DFT results

## Ge₂P₂S₆ in Pc, F_{S} center, site 2a at 0.48 0.45 0.28
r2SCAN+rVV10 with HSE06 band edges results
remark: further charges may be stable
(-/+) transition level above the valence band: 1.29 eV
(-/+) transition level below the conduction band: 1.60 eV

## CuZn3InS5 in P1, Cu on Zn's site, site 1a at 0.99 0.4 0.79
r2SCAN with HSE06 band edges results
remark: further charges may be stable
(-/0) acceptor level above the valence band: 0.59 eV
(-/0) acceptor level below the conduction band: 1.59 eV

## CaLaAgTe₃ in P2₁/m, V_{Te} center, site 2e at 0.75 0.25 1.0
DD-RSH-CAM results
remark: further charges may be stable
(+/2+) double donor level above the valence band: 0.68 eV
(+/2+) double donor level below the conduction band: 0.69 eV
(0/+) donor level above the valence band: 0.78 eV
(0/+) donor level below the conduction band: 0.60 eV

## NdCuS2 in P21/c, interstitial Nd
r2SCAN with HSE06 band edges results
remark: further charges may be stable; 4f levels left out
(2+/3+) triple donor level above the valence band: 1.47 eV
(2+/3+) triple donor level below the conduction band: 0.59 eV
(+/2+) double donor level above the valence band: 1.63 eV
(+/2+) double donor level below the conduction band: 0.43 eV
(0/+) donor level above the valence band: 2.05 eV
(0/+) donor level below the conduction band: 0.02 eV

## monoclinic AlNbO₄, Alᵢ center
r2SCAN with HSE06 band edges results
(2+/3+) triple donor level above the valence band: 3.52 eV
(2+/3+) triple donor level below the conduction band: 1.60 eV
(+/2+) double donor level above the valence band: 3.65 eV
(+/2+) double donor level below the conduction band: 1.46 eV
(0/+) donor level above the valence band: 4.17 eV
(0/+) donor level below the conduction band: 0.94 eV

## Ba2MgB6O12 in R-3, Li on Mg's site
DD-RSH-CAM results
remark: further charges may be stable
(-/0) acceptor level above the valence band: 2.67 eV
(-/0) acceptor level below the conduction band: 6.80 eV

## CoP₃ skutterudite, Si_{P} center
HSE06 results
(-/0) acceptor level above the valence band: 0.00 eV
(-/0) acceptor level below the conduction band: 0.19 eV

## luzonite-type In₀.₂₅Ga₀.₇₅As, As_{Ga} center
r2SCAN+rVV10 with HSE06 band edges results
(+/2+) double donor level above the valence band: 0.29 eV
(+/2+) double donor level below the conduction band: 0.71 eV
(0/+) donor level above the valence band: 0.67 eV
(0/+) donor level below the conduction band: 0.33 eV